DD-RSH-CAM run on CaMgSe2 (Cmcm) finished: calculated minimum direct energy gap = 3.523 eV